First-principles data

Task: estimate the r2SCAN result for ZnHg3Cd2Se3Te3 (Cm, No. 8).
Answer: energy of mixing ΔE_mix (reference states: Cd5ZnSe3Te3 and Hg5ZnSe3Te3, both in space group Cm) -1.405 meV per atom